DFT results

When Sn$_4$GeS$_3$Te$_2$ (Cm, #8) (uniaxial [010] strain of +4.5%, laterally clamped) is calculated with PET-MAD-S 1.6 (machine-learned potential) (remark: doubtful: it relaxed to a cell whose proportions differ from the given one's by over 8%), the E(ε) − E(0) is 11.49 meV/atom and the axial stress under uniaxial loading (tensile positive) is 2.858 GPa. When TaMnRuAl (F-43m, #216) (-1.5% biaxial strain parallel to (001)) is calculated with LDA, the density of states within about 0.2 eV of the Fermi energy is 0.892 states/eV per atom, the average Fermi velocity is 2.465 10⁵ m/s, the spin polarisation of the electronic states near the Fermi level is -47.58 %, the largest atomic spin magnetic moment is 0.644 Bohr magnetons, the E(ε) − E(0) is 7.719 meV/atom and the mean in-plane normal stress in the tension-positive convention is -6.009 GPa. We ran PBEsol on TiV2N3 (I4/mmm) (on the lattice of TiNb2N3) and found that its avg. NN distance r$_{NN}$ is 2.073 angstrom and its average distance from the V site to its 6 nearest neighbors is 2.168 angstrom. When GaAl$_2$PAs$_2$ (P3m1, #156) (-0.5% axial strain in the [0001] direction) is calculated with GW (G0W0 from LDA), the calculated bandgap is 1.6 eV. We ran CHGNet 0.3.0 (machine-learned potential) on CsCl-type nitinol (remark: without LO-TO splitting) and found that its highest phonon wavenumber at q = 0 (without LO–TO splitting) is 116 cm^-1. We ran PBEsol on InCu7O4 (P2/m) (+1% uniaxial strain along [001]) and found that its E(ε) − E(0) is 0.206 meV/atom and its axial stress under uniaxial loading (tensile positive) is 0.455 GPa. We ran PBEsol on SnSi$_3$C$_2$Ge$_2$ (Pm, #6) and found that its heat of formation is 0.3 eV per atom. When In$_2$Ga$_5$As$_2$Sb$_5$ (Cm, #8) (+0.5% biaxial strain parallel to (100)) is calculated with PBEsol, the unit cell dimension a is 18.67 angstrom, the length of lattice vector b is 4.338 angstrom, the c lattice constant is 10.63 angstrom, the ρ is 5.554 g/cm³, the avg. NN distance r$_{NN}$ is 2.588 angstrom and the shortest bond length from Ga to its first coordination sphere is 2.481 angstrom.